Task: estimate the r2SCAN molecular dynamics result for the recoil ejection of CuH from the surface of surface obtained by adding 4.6 H atoms per nm² to bare Cu(111) (outward-normal kick to the whole CuH group incl. shared ligands, 9 Cu-Cu, 1 Cu-H and 2 H-Cu bonds to the surface, Cu 0.91 Å below the highest atom, 0.66 nm² cell, 0 K, single trajectory at 5.276 eV recoil).
Answer: force pulling the CuH back (at 136.3 fs) 0.99 eV/Å